DFT results

ωB97X-D3(BJ) gives gaseous Pt(MeCp)Me2(NH2)⁺ (doublet, cation of: amidodimethyl(methylcyclopentadienyl)platinum) a net Hirshfeld charge on the Pt atom of 0.59 e, a Hirshfeld charge of the methylcyclopentadienyl group of 0.31 e, a stockholder (Hirshfeld) charge on each methyl ligand of -0.02 e, a stockholder (Hirshfeld) charge on the amido ligand of 0.14 e, an integrated spin density on the Pt atom (Hirshfeld partitioning) of 0.24 and a Hirshfeld spin population of the methylcyclopentadienyl group of 0.13.